α-Sr$_2$VO$_4$ (I4/mmm), -1% biaxial strain in the (100) plane by HSE06 hybrid DFT => net magnetization 0.14 μ_B/atom
V$_2$CrGaO$_6$ (R3) by mBEEF => net magnetization 0.10 μ_B/atom